We ran DFT-PBEsol on Ga5In2P7 (space group #160) (+3% uniaxial strain along [1-100]) and found that its mh* (harmonic average over directions) is 0.216 m_0, its strain energy Es is 6.782 meV/atom and its uniaxial stress σ (positive in tension) is 3.434 GPa.

When Ga2In2PAs2Sb (space group #25) (+1.6% uniaxial strain along [001], other dimensions held) is calculated with DFT-HSE06, the computed band gap Eg is 0.51 eV.

We ran DFT-PBEsol on a two-dimensional structure of Bi3SbSe2Te4 (-0.75% biaxial strain in its plane) (remark: doubtful) and found that its VBM depth below vacuum is 5.62 eV.

We ran GFN1-xTB (tight binding) on Si (space group #12) (+3.6% uniaxial strain along [100], other dimensions held) and found that its lowest zone-center optical phonon frequency (negative if imaginary) is 94.97 cm-1.